Calculated properties

Q: What does HSE06 hybrid DFT give for a Zr<sub>Nb</sub> center in NbCo<sub>5</sub> [#216] (1 in 4) (remark: doubtful: the cells may be in different spin or electronic states, so their differences needn't come from the stated change)?
A: The density of states within about 0.4 eV of the Fermi level is 0.337 states/eV per atom, the spin polarisation near the Fermi level is -5.11 %, the net spin moment of the cell is 32.78 μB and the largest spin moment on one atom is 2.038 μB.

Task: estimate the DFT-LDA result for a TlHfS<sub>2</sub>Cl(100) slab [#11] (16.0 Å film).
Answer: ionization potential 5.90 eV

Task: estimate the GGA-PBEsol result for a Ti<sub>Sc</sub> center in a sheet of ScOBr (scandium oxide bromide) (1 in 8).
Answer: electron affinity 4.46 eV

Q: What does vdW-DF2 give for a neutral V<sub>Tl</sub> center (6-fold site) in CaTl<sub>2</sub>HgF<sub>6</sub> [#1] (30-atom cell)?
A: The theoretical widest gap near the Fermi level is 2.020 eV and the theoretical gap between filled and empty levels is 0.159 eV.